Simulation summary

Compound & Method & Remark & Result \\
\hline
isolated Mo adatom on Co(0001) covered with 0.25 ML of C & RPBE & not checked against measurements; the adatom is metastable, as it's lower once it enters or rearranges the surface; it may sink or react before it hops; the added element's arrangement is assumed & surface migration energy by the hopping mechanism, easiest direction 1.603 eV \\
a single Cl adatom on monolayer 1T-HfS2 & HSE06//r²SCAN+rVV10 & the same calculation in r2SCAN+rVV10 missed its lab check on barriers & surface migration energy by the hopping mechanism, easiest direction 0.205 eV \\
isolated Au adatom on monolayer WSe2 under 1.5% biaxial tensile strain & GGA-PBEsol & the same calculation in r2SCAN+rVV10 missed its lab check on barriers & surface migration energy by the hopping mechanism, easiest direction 0.102 eV \\
isolated Co_ad on Rh(111) (biaxial tension, ε = 3%) & RPBE & not checked against measurements & surface migration energy by the hopping mechanism, easiest direction 0.217 eV \\
germanium adatom on hafnium (0001) & RPBE & the same calculation in r2SCAN+rVV10 missed its lab check on barriers; the slab's magnetism may be an artefact & surface migration energy by the hopping mechanism, easiest direction 0.284 eV \\
platinum adatom on iridium (110) & RPBE & the same calculation in r2SCAN+rVV10 missed its lab check on barriers & surface migration energy by the hopping mechanism, easiest direction 0.764 eV; ΔE_hop, second easiest direction 1.139 eV; exchange-mechanism migration barrier of the adatom at the surface 1.147 eV \\
zinc adatom on titanium (0001) & GGA-PBEsol & the same calculation in r2SCAN+rVV10 missed its lab check on barriers; the program warned about an electronic state & surface migration energy by the hopping mechanism, easiest direction 0.087 eV \\
a single Al adatom on Al(111) with Mg in a quarter of its top layer & r²SCAN+rVV10 & not checked against measurements; the added element's arrangement is assumed & surface migration energy by the hopping mechanism, easiest direction 0.736 eV; exchange-mechanism migration barrier of the adatom at the surface 0.761 eV \\
individual V atom on the (111) surface of Pt & RPBE & the same calculation in r2SCAN+rVV10 missed its lab check on barriers; functionals disagree on its spin & surface migration energy by the hopping mechanism, easiest direction 0.377 eV; exchange-mechanism migration barrier of the adatom at the surface 0.972 eV \\
zinc adatom on tantalum (100) & r²SCAN+rVV10 & this method missed its lab check on barriers & surface migration energy by the hopping mechanism, easiest direction 0.742 eV \\
single P adatom on bare CoSi2(111), ending in a Si-Co-Si trilayer & r²SCAN+rVV10 & this method missed its lab check on barriers & surface migration energy by the hopping mechanism, easiest direction 0.335 eV \\
a single O adatom on Au(111) & r²SCAN+rVV10 & this method missed its lab check on barriers & surface migration energy by the hopping mechanism, easiest direction 0.520 eV \\
a single Ni adatom on monolayer MoTe2 & HSE06//r²SCAN+rVV10 & the same calculation in r2SCAN+rVV10 missed its lab check on barriers; the adatom is metastable, as it's lower once it enters or rearranges the surface; it may sink or react before it hops & surface migration energy by the hopping mechanism, easiest direction 1.013 eV \\
lone W adatom on the Au-alloyed Ru(0001) surface, with Au in 25% of top-layer sites & RPBE & not checked against measurements; the added element's arrangement is assumed & surface migration energy by the hopping mechanism, easiest direction 2.029 eV; exchange-mechanism migration barrier of the adatom at the surface 1.889 eV \\
isolated Ta adatom on Cu(111) under 1.5% biaxial compressive strain & r²SCAN+rVV10 & not checked against measurements & surface migration energy by the hopping mechanism, easiest direction 0.031 eV \\
chromium adatom on palladium (111) & r²SCAN+rVV10 & this method missed its lab check on barriers; the slab's magnetism may be an artefact & surface migration energy by the hopping mechanism, easiest direction 0.080 eV \\
lone Cl adatom on pristine Si(100) (asymmetric dimers, p(2×2) periodicity) & HSE06//r²SCAN+rVV10 & the same calculation in r2SCAN+rVV10 missed its lab check on barriers & surface migration energy by the hopping mechanism, easiest direction 1.321 eV; ΔE_hop, second easiest direction 1.672 eV \\
single Ga atom adsorbed on monolayer 1T-ZrS2 & GGA-PBEsol & the same calculation in r2SCAN+rVV10 missed its lab check on barriers & surface migration energy by the hopping mechanism, easiest direction 0.193 eV \\
single Ge adatom on clean TiC(100) & r²SCAN+rVV10 & this method missed its lab check on barriers & surface migration energy by the hopping mechanism, easiest direction 0.136 eV \\
fluorine adatom on silver (100) & r²SCAN+rVV10 & this method missed its lab check on barriers & surface migration energy by the hopping mechanism, easiest direction 0.195 eV \\
single Ti adatom on clean InAs(110) & HSE06//r²SCAN+rVV10 & the same calculation in r2SCAN+rVV10 missed its lab check on barriers; the adatom is metastable, as it's lower once it enters or rearranges the surface; it may sink or react before it hops; it lies within the top layers, so is no ordinary adatom; functionals disagree on its spin & surface migration energy by the hopping mechanism, easiest direction 1.280 eV \\
one Ti adatom on graphene stretched biaxially by 3% & GGA-PBEsol & the same calculation in r2SCAN+rVV10 missed its lab check on barriers; a closer site of lower spin may have been missed & surface migration energy by the hopping mechanism, easiest direction 0.798 eV \\
a single Ni adatom on bare α-Al2O3(0001) & r²SCAN+rVV10 & this method missed its lab check on barriers; functionals disagree on its spin & surface migration energy by the hopping mechanism, easiest direction 0.433 eV \\
single Sb adatom, θ-TaN(0001) with full NH coverage in place of the next N & rev-vdW-DF2 & the same calculation in r2SCAN+rVV10 missed its lab check on barriers; an idealized termination & surface migration energy by the hopping mechanism, easiest direction 0.364 eV \\